First-principles data

With r2SCAN, against HSE06's band edges, we obtain for a H interstitial in SnInCuSe4 (space group I-4) a defect's donor level, below the conduction-band bottom of 0.17 eV, a defect's deepest level, from the nearer band edge of 0.17 eV, a defect's acceptor level, above the valence-band top of 1.14 eV and a formation energy of interstitial H⁺ at the valence-band top of 0.61 eV.

With r2SCAN+rVV10, against HSE06's band edges, we obtain for a Cl interstitial in PbS (space group Cmcm) a defect's donor level, below the conduction-band bottom of 0.23 eV, a defect's acceptor level, above the valence-band top of 1.38 eV and a defect's deepest level, from the nearer band edge of 0.23 eV.

With a hydrogen-like model (on r2SCAN's band mass), we obtain for Cl at the S position in Bi2O2S (space group Pnnm) (remark: a hydrogen-like estimate) a defect's donor level, below the conduction-band bottom of 0.00 eV and a defect's deepest level, from the nearer band edge of 0.00 eV.

Calculations on a H interstitial in Al4SiC4 (space group P6_3mc) with r2SCAN, against HSE06's band edges yield a defect's donor level, below the conduction-band bottom of 0.71 eV, a defect's deepest level, from the nearer band edge of 0.71 eV, a defect's acceptor level, above the valence-band top of 1.22 eV and a formation energy of interstitial H⁺ at the valence-band top of 0.28 eV.

With r2SCAN, against HSE06's band edges, we obtain for Zn at the Bi position in alpha-TaBiO4 a defect's donor level, below the conduction-band bottom of 3.78 eV, a defect's acceptor level, above the valence-band top of 0.67 eV and a defect's deepest level, from the nearer band edge of 0.67 eV.

With r2SCAN, against HSE06's band edges, we obtain for a Na interstitial in TiPtSr2O6 (space group I4/m) a defect's donor level, below the conduction-band bottom of 0.32 eV, a defect's acceptor level, above the valence-band top of 2.39 eV and a defect's deepest level, from the nearer band edge of 0.32 eV.

With r2SCAN, against HSE06's band edges, we obtain for Ni on Al's site in zinc-blende AlP (space group F-43m) a defect's donor level, below the conduction-band bottom of 2.16 eV, a defect's acceptor level, above the valence-band top of 1.17 eV, a defect's deepest level, from the nearer band edge of 1.12 eV, a peak of the defect's emission of 0.97 eV and a defect's classical barrier to capture of 1.21 eV.

Calculations on Ta on Sb's site in NbSb3O8 (space group P1) with r2SCAN, against HSE06's band edges yield a defect's donor level, below the conduction-band bottom of 2.64 eV and a defect's deepest level, from the nearer band edge of 0.56 eV.